First-principles data

When V<sub>O</sub>-N<sub>O</sub> in rutile SnO<sub>2</sub> (P4<sub>2</sub>/mnm, no. 136) (charge +2, spin 1/2, about C2v symmetry, nucleus: Sn with 5 O at 2.03 to 2.06 Å and 1 N at 2.25 Å, 2.25 Å from the atom with the most spin) is calculated with HSE06 (remark: the isotropic part lacks core polarization), the principal ¹¹⁹Sn hyperfine value (smallest in size) is 143 MHz, the principal ¹¹⁹Sn hyperfine value (middle in size) is 143 MHz and the principal ¹¹⁹Sn hyperfine value (largest in size) is 162 MHz.
When V<sub>Si</sub>-Sn<sub>Si</sub> in diamond cubic Si (Fd-3m, no. 227) (charge -1, spin 1/2, about C2h symmetry, nucleus: Sn with 6 Si at 2.81 to 2.84 Å, part of the defect, 2.84 Å from the atom with the most spin) is calculated with HSE06 (remark: sensitive to the k-mesh; rough, as it's sensitive to the k-mesh; the isotropic part lacks core polarization), the principal ¹¹⁹Sn hyperfine value (smallest in size) is 360 MHz, the principal ¹¹⁹Sn hyperfine value (middle in size) is 449 MHz and the principal ¹¹⁹Sn hyperfine value (largest in size) is 475 MHz.